First-principles data

1. an isolated pair of neutral Ne and Xe atoms, lowest electronic state found, classical scattering by the repulsive part of the potential, by centre-of-mass energy: scalar-relativistic MP2 (remark: the same calculation in r2SCAN missed its lab check on noble gases' repulsion below 80 eV; less sure, as one determinant describes the pair poorly) transport cross-section σtr at E = 3000 eV 0.495 Å²
2. pyridine adsorbed on AlN(0001), with NH2 on three in four of the top Al atoms and NH3 on the rest, coverage 1.00 per nm², intact: r2SCAN+rVV10 (remark: not checked against measurements; the slab has an unscreened polarization field) adsorption energy, defined as E(adsorbate/surface) − E(surface) − E(free adsorbate) -0.53 eV
3. copper adatom on nickel (100): RPBE d_min(adatom–Ni) at the lowest-energy adsorption site 2.45 Å, adatom z coordinate at its ground-state site, with the clean surface's topmost atom at z = 0 1.67 Å, Bader charge q in the most favorable site 0.01 e, abs(μ_spin) on the adatom (Hirshfeld, lowest site) 0.02 μ_B
4. Rh(Me-amd)(CO)2 adsorbed on Si-terminated MnP-type RhSi(011) (axes b < a < c), Me-amd: N,N'-dimethylacetamidinate: rev-vdW-DF2 (remark: this method missed its lab check; some starts fell apart, so it may be short-lived) energy of adsorption (negative = exothermic) -3.62 eV, formation energy w.r.t. Rh(s) + CH4(g) + NH3(g) + H2O(g) + H2(g) 5.54 eV
5. non-crystalline MgSiO3, reaction Si-O + HF → Si-F + H-O of one molecule with one Si-O bond, mean over 3 typical bonds: rev-vdW-DF2 on r2SCAN+rVV10 geometries (remark: barely checked against measurements; a learned potential made the glass; probably about 0.2 eV too low, to judge by coupled cluster on molecules; the search is unsure in glasses with a metal; many such bonds gave no path; at some sites the attacked bond doesn't fully break; at some sites a higher saddle may lie on the way) barrier height ΔE‡ relative to the infinitely separated molecule and glass 1.43 eV
6. Mo at the Σ5 (310)[001] symmetric tilt grain boundary in fcc Cu, substituting for Cu, 4.95 solute atoms per nm²: LDA + Landauer transport (remark: the same calculation in r2SCAN missed its lab check on pure metals' clean boundaries; what a magnetic solute adds depends strongly on the functional; the functionals differ on the solute's moment; may not be converged; its magnetic state is unsure) ΔRA relative to the clean boundary 0.741 fΩ m², resistance–area product (RA) 0.889 fΩ m², mean electron reflection probability 50.5 %, ballistic Landauer conductance per unit area 0.5683 ×10¹⁵ S/m²
7. amorphous CaMgSi2O6, reaction Si-O + H2O → Si-OH + H-O of one molecule with one Si-O bond, at the bond with the lowest transition state found: r2SCAN+rVV10 (remark: barely checked against measurements; a learned potential made the glass; probably about 0.2 eV too low, to judge by coupled cluster on molecules; the search is unsure in glasses with a metal; includes the molecule's move from another atom, where it may react more easily) barrier to reaction from the molecule's energetically most favourable state beside the bond 0.39 eV
8. the reaction N2H4* → NH2NH* + H* on Rh(111) precovered with 1.3 acac per nm², 1.57 nm² cell, acac: acetylacetonate: optB88-vdW//rev-vdW-DF2 (remark: not checked against measurements) ΔEr (each adsorbed species calculated separately) -0.16 eV
9. amorphous InGaZnO4 of low density (4.75 g/cm³), Ga atom (bonded to 4 O; 3.21 Å from the defect) at an O vacancy holding one H (charge +1; as H on metal; the missing O was bonded to 2 In and 1 Ga; nearest metals Ga at 1.7 Å, In at 2.0 Å, In at 2.4 Å, Ga at 3.3 Å and Zn at 3.8 Å): r2SCAN (remark: such values missed their lab check; a learned potential made the glass) ⁷¹Ga quadrupolar coupling constant C_Q 12.2 MHz, electric field gradient asymmetry parameter 0.45
10. TaCl3(NH2)⁻(g) → TaCl2(NH2)⁻(g) + Cl(g): ωB97M-V//ωB97X-D3(BJ) (remark: not checked against measurements; spin-contaminated; a ground state's spin is unsure) 0 K dissociation energy 5.02 eV
11. polar Pca2₁ phase of ZrO2 with 3.12 cat.% Nb and N on 1.56% of anion sites, stress-free, one quasi-random Zr31NbO63N cell, uniform polarization reversal through the tetragonal structure: LDA (remark: the same calculation in r2SCAN+rVV10 missed its lab check; real films switch at far lower fields) ideal coercive field from the steepest point of the switching energy profile, forward 10.7 MV/cm, intrinsic Ec from the steepest slope of the path (backward) 10.9 MV/cm
12. orthorhombic Mg2Cu (Fddd), r2SCAN structure, axes a < b < c: r2SCAN + Boltzmann transport with a constant relaxation time (remark: this method missed its lab check on Hall coefficients for a constant mean free path) ordinary low-field Hall coefficient RH for B ∥ a at 295 K (negative for electrons) 0.299 ×10⁻¹⁰ m³/C, ordinary Hall coefficient R0 at 295 K in a weak field parallel to b (negative for electron-like carriers) 0.189 ×10⁻¹⁰ m³/C, low-field ordinary Hall coefficient RH at 295 K for B ∥ c -2.18 ×10⁻¹⁰ m³/C, orientationally averaged weak-field ordinary Hall coefficient at 295 K -0.563 ×10⁻¹⁰ m³/C
13. gas-phase DEA channel Sn(NH2)2 + e⁻ → Sn(NH2)⁻ + NH2: ωB97M-V//ωB97X-D3(BJ) (remark: not checked against measurements) thermochemical threshold at 0 K 2.70 eV
14. bare Ru(0001), surface Ru atom (bonded to 9 Ru, and to Mo of the adsorbate; level with the adsorbate-free surface's top heavy atom) beside reacted MoOCl4 (split into ClMoO (on Ru) and 3 × Cl (on Ru)), coverage 0.99 per nm²: r2SCAN ΔSCF on r2SCAN+rVV10 geometries (remark: its lab check passed, but had no case like this; other products may be lower) Ru 3d5/2 core-level binding energy (CLBE, Fermi-level reference, aligned to one measured peak) 279.90 eV, EB(Ru 3d5/2) − EB(substrate Ru 3d5/2) -0.09 eV, Ru 3d5/2 CLS in the initial-state approximation, relative to the substrate peak -0.24 eV, Ru 3d5/2 XPS shift due to final-state effects, measured from the substrate's own peak 0.15 eV
15. OH-terminated m-HfO2(-111) (terminal OH: 2.3 nm⁻², bridging OH: 2.3 nm⁻²), C atom (in C6H16HfN2; bonded to 2 H, N and C; C-N 1.49 Å, C-C 1.53 Å) of the adsorbed product of the step O-H* + O-Hf(NEtMe)3* → (O)2Hf(NEtMe)2* + HNEtMe (earlier: Hf(NEtMe)4 binds at O-H and loses NEtMe as HNEtMe), coverage 0.76 per nm²: r2SCAN ΔSCF on r2SCAN+rVV10 geometries (remark: not checked against measurements; the product may have lower forms) C 1s binding energy shift relative to C bonded to 2 H, N and C in gas-phase Hf(NEtMe)4 -0.92 eV, initial-state part of the C 1s shift (relative to C bonded to 2 H, N and C in gaseous Hf(NEtMe)4) 0.24 eV, final-state (screening) part of the C 1s shift (relative to C bonded to 2 H, N and C in gaseous Hf(NEtMe)4) -1.16 eV
16. gas-phase ion-pair dissociation e⁻ + WF2Cl3 → WFCl3⁺ + F⁻ + e⁻: CCSD(T)//ωB97X-D3(BJ) (remark: not checked against measurements) thermochemical threshold at 0 K 9.44 eV
17. β-Si3N4(0001) with 6.0 OH and 6.0 NH per nm², carrying the product of Ru(dmbd)(CO)3 → Ru(dmbd)(CO)2* + CO, reaction Ru(dmbd)(CO)2* + H2 → Ru(dmbd)(CO)2(H2) (which leaves the surface), 1.50 nm² cell: optB88-vdW//r2SCAN+rVV10 (remark: not checked against measurements; the saddle may be that of another motion; the slab has a lower form) reaction barrier from the adsorbed state 0.48 eV, ETS relative to the separated reactants 0.37 eV
18. bismuth-doped ZrO2, monoclinic P21/c polymorph, 18.8% cation-site substitution, 4.69% of O sites vacant as compensation, stress-free, one quasi-random Zr26Bi6O61 cell: r2SCAN (remark: not checked against measurements) theoretical band gap Eg (counting any defect levels) 2.6 eV
19. alpha-quartz SiO2 (P3221), S on O's site next to S on O's site, charge 0: r2SCAN (remark: such values missed their lab check; the frozen core may make Si's shifts 10 to 20% too large) initial-state Si 2p BE shift vs. pristine bulk (one atom, 2.1 Å from defect center) 0.06 eV, initial-state Si 2p BE shift vs. pristine bulk (one atom, 2.3 Å from defect center) 0.00 eV, initial-state Si 2p BE shift vs. pristine bulk (one atom, 2.6 Å from defect center) 0.08 eV, initial-state Si 2p BE shift vs. pristine bulk (one atom, 3.7 Å from defect center) 0.01 eV
20. C7H7N2⁺(aq), singlet, protonated at ring N ×2; ligand, in any protonation state: benzimidazole: ωB97M-V/SMD//B3LYP-D4 with no outer waters E(HOMO) -9.436 eV, LUMO energy (may be a diffuse state) 0.563 eV, implicit solvation energy -250.8 kJ/mol, dipole moment in the center-of-mass frame 7.61 D
21. tetragonal Zr3Al2 (P42/mnm), r2SCAN structure: HSE06 + Boltzmann transport with a constant relaxation time (remark: the same calculation in r2SCAN missed its lab check on Hall coefficients for a constant mean free path; so anisotropic that a polycrystal's value can lie far from the mean) ordinary low-field Hall coefficient RH for B ∥ a at 295 K (negative for electrons) 0.589 ×10⁻¹⁰ m³/C, low-field ordinary Hall coefficient RH at 295 K for B ∥ c 8.62 ×10⁻¹⁰ m³/C, orientationally averaged weak-field ordinary Hall coefficient at 295 K 3.27 ×10⁻¹⁰ m³/C
22. SiH2SiH2/NiSi(010) (Ni/Si-terminated, axis convention b < a < c): optB88-vdW//rev-vdW-DF2 (remark: the same calculation in rev-vdW-DF2 missed its lab check; some starts fell apart, so it may be short-lived) formation energy ΔEf with respect to gaseous SiH4 and H2 -1.34 eV
23. removal of a neutral CH2I fragment from CF3CH2I⁺ in vacuum to leave CF3⁺, parent molecule: 1,1,1-trifluoro-2-iodoethane: ωB97M-V//ωB97X-D3(BJ) (remark: not checked against measurements) 0 K dissociation energy 3.34 eV
24. amorphous In-Zn-O with In:Zn = 5:1, O atom (bonded to 2 In and 2 Zn; 3.30 Å from the defect) at interstitial H (charge -1; as H on metal; nearest metals In at 1.9 Å, In at 1.9 Å, Zn at 2.8 Å, Zn at 2.9 Å and In at 3.1 Å): LAK on r2SCAN geometries (remark: such values missed their lab check; a learned potential made the glass; usually not the lowest form at this charge; includes a lasting rearrangement of the glass) C_Q(¹⁷O) -1.57 MHz
25. the aqueous cleavage of the Ga-O bond of Ga(OH)2(H2O)-OSn(OH)3 (a cluster model of an oxide of In, Ga, Zn or Sn, such as IGZO or ITO) by HF2⁻, 3 further explicit waters, etchant at 1 mol/L, a path on which the metal first binds the new group: LC-ωPBE-D3(BJ)/SMD//B3LYP-D4 (remark: this method missed its lab check; the metal has fewer neighbors than in many solids, so may react far more easily than its film; the metal may hold too few waters; ωB97M-V's barriers on metals are below measured ones; forms with a further bridge, which can be much lower, were left out) Gibbs energy of activation at 25 °C taken as the largest increase from the reactants or any preceding minimum 18.8 kJ/mol, log10 of the per-bond transition state theory rate in s⁻¹ at 25 °C in 1 M etchant 9.5
26. CH2CHCCH adsorbed on Mo(110): r2SCAN+rVV10//rev-vdW-DF2 (remark: the same calculation in rev-vdW-DF2 missed its lab check on binding energies) harmonic ΔG_ads at 200 °C, 10 Pa -3.93 eV, harmonic ΔG_ads at 300 °C, 10 Pa -3.62 eV, harmonic ΔG_ads at 400 °C, 10 Pa -3.32 eV
27. gas-phase dissociation ZnCl(acac) → Zn(acac) + Cl, acac: acetylacetonato: ωB97M-V//ωB97X-D3(BJ) (remark: not checked against measurements) bond cleavage energy at 0 K 4.62 eV
28. amorphous oxide with a metal composition of In:Ga:Zn = 2:1:1, O atom (bonded to 2 In and 1 Ga; 3.37 Å from the defect) at an O vacancy holding one H (charge +1; as H on metal; the missing O was bonded to 2 Ga and 1 Zn; nearest metals Ga at 1.8 Å, Zn at 1.9 Å, Ga at 2.6 Å, Ga at 2.7 Å and Ga at 3.7 Å): HSE06 on r2SCAN geometries (remark: such values missed their lab check; a learned potential made the glass; the sign means little, as η is near 1) C_Q(¹⁷O) 4.61 MHz
29. zinc blende GaAs (F-43m), gallium-on-arsenic antisite, charge -1, spin 1/2, about C3v symmetry, nucleus: As with 4 Ga at 2.45 Å, 7.96 Å from the atom with the most spin, mean of 3 alike: PBEsol on HSE06 geometries (remark: rough, as it's sensitive to the k-mesh) ⁷⁵As nuclear quadrupole coupling constant -6.59 MHz
30. amorphous oxide with a metal composition of In:Ga:Zn = 3:2:1, O atom (bonded to 3 In and 1 Ga; 2.60 Å from the defect) at an O vacancy (charge 0; the missing O was bonded to 2 In and 2 Ga; nearest metals In at 2.1 Å, In at 2.1 Å, Ga at 2.1 Å, Ga at 2.4 Å and In at 3.5 Å): r2SCAN (remark: such values missed their lab check; a learned potential made the glass) C_Q(¹⁷O) -3.55 MHz, electric field gradient asymmetry parameter 0.34
31. gas-phase addition Nb((CH3)3CN)(N(CH3)2)3 + HCl → Nb((CH3)3CNH)(N(CH3)2)3Cl: PBE0-D3(BJ)//ωB97X-D3(BJ) (remark: not checked against measurements) enthalpy of the singlet transition state relative to the separated reactants at 298 K -49.3 kJ/mol
32. 4H-SiC, interstitial potassium atom: r2SCAN (remark: this charge state isn't settled) dNN(K–C) at q = -1 2.13 Å